DFT results

Within TASK, a regular Si atom (as a self-trapping site) near the interface of SiO2 on the polar faces of 4H-SiC (5.3 Å into amorphous SiO$_2$ from interface 2 (C face, (000-1), of 4H-SiC), site bonded to 4 O) (remark: one site in one model; shallow levels aren't counted) is found to have a thermodynamically stable charge state over the entire 4H-SiC band gap of 0.00 e.